Simulation summary

Formula & Case & Theory & Remark & Result \\
\hline
SiH2(NHtBu)2 adsorbed on hydroxylated anatase TiO2(001), with 4.7 terminal OH per nm² & molecularly adsorbed at 0.39 per nm² & r²SCAN+rVV10 & the real surface's reconstruction is left out; at best metastable, as a reacted form is lower in r2SCAN+rVV10 & adsorption-induced deformation energy of the surface 0.97 eV; energy cost of distorting the adsorbate from its free geometry to its adsorbed geometry 0.55 eV; E$_{int}$ between the deformed adsorbate and surface -2.66 eV; dispersion component of the adsorption energy from the nonlocal correlation functional -0.83 eV \\
HfCl4 adsorbed on chlorinated monoclinic HfO2(-111), with 2.3 terminal Cl and 6.9 bridging Cl per nm² & coverage 0.76 per nm², intact & r²SCAN+rVV10 & - & adsorption-induced deformation energy of the surface 0.06 eV; energy cost of distorting the adsorbate from its free geometry to its adsorbed geometry 0.28 eV; E$_{int}$ between the deformed adsorbate and surface -0.89 eV; dispersion component of the adsorption energy from the nonlocal correlation functional -0.36 eV; ΔE$_{ZPE}$ on adsorption 0.01 eV; highest adsorbate harmonic frequency 386 cm⁻¹ \\
Hf(MeCp)2Me(OMe) adsorbed on amorphous Al2O3 with 7.2 OH per nm² & coverage 0.45 per nm², intact & r²SCAN+rVV10 & one small patch, and a learned potential made the glass; the surface is metastable, as it has a lower form; a bond of the surface opens & adsorption-induced deformation energy of the surface 1.55 eV; energy cost of distorting the adsorbate from its free geometry to its adsorbed geometry 1.20 eV; E$_{int}$ between the deformed adsorbate and surface -4.27 eV; dispersion component of the adsorption energy from the nonlocal correlation functional -0.78 eV \\
adsorption of H$_{2}$S on fluorinated wurtzite ZnO(0001) carrying 5.6 bridging F per square nanometre & molecularly adsorbed at 0.92 per nm² & r²SCAN+rVV10 & the slab has an unscreened polarization field; at best metastable, as a reacted form is lower in r2SCAN+rVV10 & adsorption-induced deformation energy of the surface 0.40 eV; energy cost of distorting the adsorbate from its free geometry to its adsorbed geometry 0.01 eV; E$_{int}$ between the deformed adsorbate and surface -1.23 eV; dispersion component of the adsorption energy from the nonlocal correlation functional -0.18 eV; ΔE$_{ZPE}$ on adsorption 0.09 eV; highest adsorbate harmonic frequency 2628 cm⁻¹ \\
WOCl4 adsorbed on bare Ge(100), with buckled dimers (p(2×2)) & coverage 0.78 per nm², intact & r²SCAN+rVV10 & at best metastable, as a reacted form is lower in r2SCAN+rVV10 & adsorption-induced deformation energy of the surface 0.51 eV; energy cost of distorting the adsorbate from its free geometry to its adsorbed geometry 1.85 eV; E$_{int}$ between the deformed adsorbate and surface -3.90 eV; dispersion component of the adsorption energy from the nonlocal correlation functional -0.51 eV; ΔE$_{ZPE}$ on adsorption 0.00 eV; highest adsorbate harmonic frequency 962 cm⁻¹ \\
acetylacetone (enol) adsorbed on bare Si(100), with buckled dimers (p(2×2)) & molecularly adsorbed at 0.85 per nm² & r²SCAN+rVV10 & at best metastable, as a reacted form is lower in r2SCAN+rVV10 & adsorption-induced deformation energy of the surface 0.40 eV; energy cost of distorting the adsorbate from its free geometry to its adsorbed geometry 3.27 eV; E$_{int}$ between the deformed adsorbate and surface -6.19 eV; dispersion component of the adsorption energy from the nonlocal correlation functional -0.37 eV \\
Hf(OiPr)4 adsorbed on amorphous SiO2 with 2.1 OSiMe3 and 2.1 OH per nm² & molecularly adsorbed at 0.69 per nm² & r²SCAN+rVV10 & one small patch, and a learned potential made the glass; the surface is metastable, as it has a lower form; at best metastable, as a reacted form is lower in r2SCAN+rVV10 & adsorption-induced deformation energy of the surface 0.41 eV; energy cost of distorting the adsorbate from its free geometry to its adsorbed geometry 0.60 eV; E$_{int}$ between the deformed adsorbate and surface -2.10 eV; dispersion component of the adsorption energy from the nonlocal correlation functional -1.20 eV \\
SF$_{6}$ on TiN(111) terminated by a complete O layer in the following N positions, with H on one third of the O & molecularly adsorbed at 1.08 per nm² & r²SCAN+rVV10 & an idealized termination; at best metastable, as a reacted form is lower in r2SCAN+rVV10 & adsorption-induced deformation energy of the surface 0.00 eV; energy cost of distorting the adsorbate from its free geometry to its adsorbed geometry 0.00 eV; E$_{int}$ between the deformed adsorbate and surface -0.30 eV; dispersion component of the adsorption energy from the nonlocal correlation functional -0.22 eV \\
HfCp2Me2 adsorbed on Si0.5Ge0.5(100)-(2×1), with one H on each dimer atom & molecularly adsorbed at 0.82 per nm² & r²SCAN+rVV10 & one random arrangement of the alloy & adsorption-induced deformation energy of the surface 0.01 eV; energy cost of distorting the adsorbate from its free geometry to its adsorbed geometry 0.01 eV; E$_{int}$ between the deformed adsorbate and surface -0.56 eV; dispersion component of the adsorption energy from the nonlocal correlation functional -0.47 eV \\
atomic H adsorbed on β-Si3N4(0001) with 6.0 Cl and 6.0 NH per nm² & adsorbate loading of 0.67 per nm² & r²SCAN+rVV10 & - & adsorption-induced deformation energy of the surface 0.01 eV; E$_{int}$ between the deformed adsorbate and surface -0.09 eV; dispersion component of the adsorption energy from the nonlocal correlation functional -0.05 eV; ΔE$_{ZPE}$ on adsorption 0.05 eV; highest adsorbate harmonic frequency 341 cm⁻¹ \\
3-hexyne adsorbed on bare Cu(111) & coverage 0.67 per nm², intact & r²SCAN+rVV10 & - & adsorption-induced deformation energy of the surface 0.17 eV; energy cost of distorting the adsorbate from its free geometry to its adsorbed geometry 3.07 eV; E$_{int}$ between the deformed adsorbate and surface -5.21 eV; dispersion component of the adsorption energy from the nonlocal correlation functional -0.60 eV \\
hydroxylated monoclinic ZrO$_{2}$($\bar{1}$11) (4.5 bridging OH per nm²) with adsorbed Si$_{2}$Cl$_{6}$ & molecularly adsorbed at 0.75 per nm² & r²SCAN+rVV10 & partly dissociated, with a bond stretched by over 18%; a bond of the surface opens & adsorption-induced deformation energy of the surface 2.49 eV; energy cost of distorting the adsorbate from its free geometry to its adsorbed geometry 3.99 eV; E$_{int}$ between the deformed adsorbate and surface -9.01 eV; dispersion component of the adsorption energy from the nonlocal correlation functional -0.66 eV \\
EtNH2 adsorbed on a free monolayer of MoS2 & molecularly adsorbed at 0.72 per nm² & r²SCAN+rVV10 & - & adsorption-induced deformation energy of the surface 0.00 eV; energy cost of distorting the adsorbate from its free geometry to its adsorbed geometry 0.00 eV; E$_{int}$ between the deformed adsorbate and surface -0.32 eV; dispersion component of the adsorption energy from the nonlocal correlation functional -0.21 eV \\
HF adsorbed on GaN(0001), with H on three in four of the top Ga atoms & molecularly adsorbed at 0.95 per nm² & r²SCAN+rVV10 & the slab has an unscreened polarization field & adsorption-induced deformation energy of the surface 0.19 eV; energy cost of distorting the adsorbate from its free geometry to its adsorbed geometry 0.12 eV; E$_{int}$ between the deformed adsorbate and surface -1.19 eV; dispersion component of the adsorption energy from the nonlocal correlation functional -0.11 eV; ΔE$_{ZPE}$ on adsorption 0.06 eV; highest adsorbate harmonic frequency 2697 cm⁻¹ \\
CF$_{4}$ adsorbate on 4H-SiC(0001) with a complete Si–H termination layer & molecularly adsorbed at 1.02 per nm² & r²SCAN+rVV10 & - & adsorption-induced deformation energy of the surface 0.00 eV; energy cost of distorting the adsorbate from its free geometry to its adsorbed geometry 0.00 eV; E$_{int}$ between the deformed adsorbate and surface -0.14 eV; dispersion component of the adsorption energy from the nonlocal correlation functional -0.12 eV; ΔE$_{ZPE}$ on adsorption 0.01 eV; highest adsorbate harmonic frequency 1243 cm⁻¹ \\